Calculated properties

tetragonal BaTc2F11 (space group I4/mcm) / HSE06 / theoretical VBM–CBM gap 0.63 eV